| Formula | System | Method | Remark | Result |
|---|---|---|---|---|
| Mn3Fe on amorphous HfO2 | - | r2SCAN with HSE06 band edges | a learned potential made the glass; doubtful | hole barrier 3.842 eV |
| Pnma YFeO3(001) on Fm-3m AgCl(110) | - | r2SCAN+rVV10 | - | work of separation 1.20 J/m²; shortest distance across 2.26 Å; interface dipole -0.67 eV |
| Al0.25Ga0.75As/GaAs(001) heterojunction with an interfacial Cu interstitial | 1.56×10¹⁴ per cm² | r2SCAN meta-GGA | - | energy relative to the main interface site (as an interstitial, in the interior of GaAs) 0.11 eV; energy relative to the main interface site (as an interstitial, in the interface) 0.00 eV; energy relative to the main interface site (as an interstitial, in the interior of Al0.25Ga0.75As) 0.00 eV |
| BaSiF6(10-10)/HgI2(001) interface | - | r2SCAN+rVV10 with HSE06 band edges | - | valence offset (film less substrate) -4.16 eV; conduction offset (film less substrate) 4.39 eV |